Calculated properties

1. tetragonal Hg$_{4}$BeSe$_{5}$ (I-4): HSE06+D3 E$_{f}$ -0.4 eV atom⁻¹